Computed values

Zr (zirconium) (P6$_3$/mmc), cubic stacking band of 4 layers on (0001), both faces together by DFT (r2SCAN) (remark: not checked against measurements) -> planar fault energy 483 mJ/m², unrelaxed fault energy 487 mJ/m²
C (Fd-3m), Al on C's site, charge +1, 2 unpaired electrons by HSE06 (partly with r2SCAN force constants) + T-matrix (remark: not checked against measurements; leaves out scattering by the defect's spin or reorientation; rough, as its spin state depends on the k-points) -> phonon-scattering resonance frequency f$_{res}$ 10 THz